r²SCAN predicts that YTe (yttrium monotelluride) in No. 194 has a formation energy of -1.56 eV/atom.